With DFT-r2SCAN, we obtain for 2H-SiC (started as wurtzite) (remark: doubtful: it includes the strain energy of another functional's geometry) a ΔE relative to R3m of 3.85 meV atom⁻¹.